DFT results

r2SCAN ΔSCF on r2SCAN+rVV10 geometries gives an O atom (in C12H10Co2O6; bonded to C; 4.1 Å above the adsorbate-free surface's top heavy atom) of reacted dicobalt hexacarbonyl tert-butylacetylene (rearranged) on bare AlN (101̄0) substrate (adsorbed at a surface density of 0.59 × 10¹⁴ per cm²) (remark: not checked against measurements; other products may be lower) an initial-state part of the O 1s shift (relative to O bonded to C in gaseous CCTBA) of 0.38 eV.
r2SCAN ΔSCF on r2SCAN+rVV10 geometries predicts that an O atom (in C12H10Co2O6; bonded to C; one of 5 alike) of reacted dicobalt hexacarbonyl tert-butylacetylene (rearranged) on hydroxylated monoclinic ZrO₂ (1̄11) facet with 4.5 μ-OH groups per nm² (adsorbed at a surface density of 0.75 × 10¹⁴ per cm²) (remark: its lab check passed, but had no case like this; other products may be lower) has an initial-state contribution to the O 1s core-level shift relative to the substrate peak of 3.37 eV.
r2SCAN ΔSCF on r2SCAN+rVV10 geometries gives an O atom (in C6H18N3O3Zr; bonded to 2 O; accepting an H bond from O) of the adsorbed product of the step O-Zr(NMe2)3* + O3 → O-Zr(NMe2)2(NMeCH2-OOOH)* (earlier: Zr(NMe2)4 binds at O-H and loses NMe2 as HNMe2) on α-cristobalite SiO₂(101) surface with 4.9 single silanol groups per nm² (adsorbed at a surface density of 0.61 × 10¹⁴ per cm²) (remark: its lab check passed, but had no case like this; the product may have lower forms) an initial-state contribution to the O 1s core-level shift relative to the substrate peak of 3.31 eV.
r2SCAN ΔSCF on r2SCAN+rVV10 geometries predicts that an O atom (bonded to C, and to In of the surface) of intact adsorbed HCOOH on bare InP (110) substrate (adsorbed at a surface density of 0.68 × 10¹⁴ per cm²) (remark: not checked against measurements) has an O 1s CLS in the initial-state approximation, relative to O bonded to C in isolated HCOOH molecules of 1.31 eV.
r2SCAN ΔSCF on r2SCAN+rVV10 geometries gives an O atom (in HO2; bonded to O, and to Ti of the surface; accepting an H bond from O) of the adsorbed product of the step OH* + H2O2 → OOH* + H2O on OH-terminated anatase TiO₂(001) (4.7 terminal OH nm⁻²) (adsorbed at a surface density of 0.78 × 10¹⁴ per cm²) (remark: the real surface's full reconstruction is left out; the product may have lower forms) an initial-state contribution to the O 1s core-level shift relative to the substrate peak of 1.37 eV.
PBEsol ΔSCF on HSE06+D3(BJ) geometries predicts that an O atom (bonded to 2 Hf at 1.95 to 1.99 Å with an angle of 108°; 4.0 Å from the defect's centre; 0.8 Å into the amorphous HfO2 from the interface) at a Se vacancy with added 2 H (charge -1; spin moment 1 μB; 2.0 Å into the monolayer WSe2 from the interface) in a stack of a-HfO₂/ML-WSe₂ (remark: atoms' shifts narrowly missed their lab check; one small model of the interface) has an O 1s core-level shift in the initial-state approximation, with respect to the same atom in the absence of the defect of 0.05 eV and a core-hole screening contribution to the O 1s shift with respect to the same atom in the absence of the defect of 0.04 eV.
r2SCAN ΔSCF on r2SCAN+rVV10 geometries predicts that an O atom (bonded to O and Ga of the surface; accepting an H bond from O) of reacted atomic O (turned into HO2 (with OH from the slab, on Ga)) on hydroxylated β-Ga2O3(010), with 5.8 terminal OH and 5.8 bridging OH per nm² (coverage 0.73 per nm²) (remark: not checked against measurements; other products may be lower) has an initial-state contribution to the O 1s core-level shift relative to O bonded to 2 H in gas-phase H₂O of 0.91 eV.
r2SCAN ΔSCF on r2SCAN+rVV10 geometries gives a surface O atom (bonded to 2 Zn, and to Cl of the adsorbate; 1.6 Å below the adsorbate-free surface's top heavy atom) beside reacted ClF3 (split into ClF2 (on O and Zn) and F (on Zn)) on fluorinated wurtzite ZnO(101̄0) (F coverage 11.9 nm⁻²) (adsorbed at a surface density of 0.75 × 10¹⁴ per cm²) (remark: its lab check passed, but had no case like this; the surface is metastable, as it has a lower form; other products may be lower) an initial-state contribution to the O 1s core-level shift relative to the substrate peak of 2.14 eV.
r2SCAN ΔSCF on r2SCAN+rVV10 geometries predicts that an O atom (in CO2; bonded to C) of reacted CO2 (inserted into a surface Si-Si bond) on F–Si(100)(2×1) with one Si–F bond per dimer atom (adsorbed at a surface density of 0.85 × 10¹⁴ per cm²) (remark: not checked against measurements; other products may be lower) has an O 1s CLS in the initial-state approximation, relative to O bonded to C in isolated CO₂ molecules of -0.80 eV.
r2SCAN ΔSCF on r2SCAN+rVV10 geometries predicts that an O atom (in CO; bonded to C) of reacted CO (inserted into a surface Ge-Si bond) on OH/H-terminated Si₀.₅Ge₀.₅(100) (OH on Si and H on Ge of each dimer, alternating sides along the row) (adsorbed at a surface density of 0.82 × 10¹⁴ per cm²) (remark: not checked against measurements; one random arrangement of the alloy; other products may be lower) has an O 1s CLS in the initial-state approximation, relative to O bonded to C in isolated CO molecules of -2.37 eV.
r2SCAN ΔSCF on r2SCAN+rVV10 geometries gives a surface O atom (bonded to 2 La, and to Hf of the adsorbate; 0.2 Å below the adsorbate-free surface's top heavy atom) beside the adsorbed product of the step O-Hf(NMe2)3* + H2O → O-Hf(NMe2)2(OH)* + HNMe2 (earlier: Hf(NMe2)4 binds at O-H and loses NMe2 as HNMe2) on hydroxylated hexagonal La₂O₃(0001) surface at a coverage of 10.0 OH nm⁻² (adsorbed at a surface density of 0.83 × 10¹⁴ per cm²) (remark: its lab check passed, but had no case like this; one of several forms of this termination; the surface is metastable, as it has a lower form; the substrate's O line converged slowly; the product may have lower forms) an initial-state contribution to the O 1s core-level shift relative to the substrate peak of 0.00 eV.
r2SCAN ΔSCF predicts that an osmium-on-germanium substitution (Os_Ge) in rutile GeO₂ (charge +2, atom: O with 1 Os at 1.87 Å and 2 Ge at 1.98 Å, 1.9 Å from the defect) (remark: such values missed their lab check) has an initial-state O 1s binding-energy shift with respect to the pristine crystal of 2.05 eV.
r2SCAN ΔSCF on r2SCAN+rVV10 geometries gives an O atom (in C4CoO4; bonded to C; O-C 1.14 Å; one of 2 alike) of reacted Co2(CO)8 (split into 2 × C4CoO4 (on Cu)) on bare Cu(111) (coverage 1.14 per nm²) (remark: not checked against measurements; other products may be lower) an initial-state part of the O 1s shift (relative to O bonded to C in gaseous Co2(CO)8, a mean over 6 such atoms, after adding the adsorbate-free surface's work function) of -0.27 eV.
PBEsol ΔSCF on HSE06 geometries gives an O atom (bonded to 1 C at 1.34 Å and 1 Si at 1.64 Å with an angle of 139°; bonded to the added C; 1.3 Å into the amorphous SiO2 from the interface) at interstitial C (charge -1; spin moment 1 μB; 1.2 Å into the amorphous SiO2 from the interface) in a stack of SiO₂ on (11̄00)-oriented SiC (4H polytype) (remark: atoms' shifts narrowly missed their lab check; one small model of the interface) an initial-state term of the O 1s XPS chemical shift, measured from the mean peak position within the amorphous SiO₂ layer of the model without the defect of -0.02 eV and a final-state shift ΔEFS(O 1s) vs. the mean line inside a-SiO₂ without the defect of -0.70 eV.
PBEsol ΔSCF on HSE06 geometries gives an O atom (bonded to 1 Si at 1.69 Å and 2 Al at 1.85 to 1.94 Å; 4.7 Å from the defect's centre; 0.8 Å into the amorphous Al2O3 from the interface) at an O vacancy (charge +1; spin moment 1 μB; 2.6 Å into the amorphous Al2O3 from the interface) in a stack of amorphous Al₂O₃ film on amorphous SiO₂ (remark: atoms' shifts narrowly missed their lab check; one small model of the interface) an O 1s core-level shift in the initial-state approximation, with respect to the same atom in the absence of the defect of 2.27 eV and a core-hole screening contribution to the O 1s shift with respect to the same atom in the absence of the defect of -0.11 eV.
PBEsol ΔSCF on HSE06 geometries predicts that an O atom (bonded to 2 Si at 1.64 to 1.65 Å with an angle of 157°; 3.5 Å from the defect's centre; 1.8 Å into the amorphous SiO2 from the interface) at a Ge dangling bond (backed by two Ge and one Si) (charge 0; spin moment 1 μB; 0.5 Å into the Si0.25Ge0.75 from the interface) in a stack of SiO₂ on strain-free, (001)-oriented Si₀.₂₅Ge₀.₇₅ (remark: atoms' shifts narrowly missed their lab check; one small model of the interface; the alloy is an ordered stand-in) has an initial-state term of the O 1s XPS chemical shift, measured from the mean peak position within the amorphous SiO₂ layer of the model without the defect of 0.20 eV and a final-state shift ΔEFS(O 1s) vs. the mean line inside a-SiO₂ without the defect of -0.72 eV.
PBEsol ΔSCF on HSE06 geometries gives an O atom (bonded to 2 Si at 1.65 to 1.66 Å with an angle of 131°; 0.7 Å from the defect's centre; 3.3 Å into the amorphous Si2N2O from the interface) at an N vacancy (charge 0; spin moment 1 μB; 2.7 Å into the amorphous Si2N2O from the interface) in a stack of Si₂N₂O/Si(001) interface (remark: atoms' shifts narrowly missed their lab check; one small model of the interface; atoms move off their sites) an O 1s core-level shift in the initial-state approximation, with respect to the same atom in the absence of the defect of 0.28 eV and a core-hole screening contribution to the O 1s shift with respect to the same atom in the absence of the defect of -0.15 eV.
r2SCAN ΔSCF on r2SCAN+rVV10 geometries gives an O atom (in C2H6InO3; bonded to C and O) of the adsorbed product of the step O-InMe2* + O3 → O-InMe(CH2-OOOH)* (earlier: InMe3 binds at O-H and loses Me as CH4) on hydroxylated cubic bixbyite In₂O₃(111) (3.4 bridging OH/nm²) (adsorbed at a surface density of 0.56 × 10¹⁴ per cm²) (remark: its lab check passed, but had no case like this; the product may have lower forms) an initial-state contribution to the O 1s core-level shift relative to the substrate peak of 3.21 eV.
r2SCAN ΔSCF gives an yttrium-on-hafnium substitution complexed with copper in an interstitial position (Y_Hf–Cuᵢ) in monoclinic HfO₂ (charge +2, atom: O with 1 Cu at 1.82 Å, 2 Hf at 2.18 to 2.19 Å and 1 Y at 2.33 Å, 1.8 Å from the defect) (remark: such values missed their lab check) an initial-state contribution to the O 1s core-level shift relative to the same site in the perfect crystal of 1.63 eV.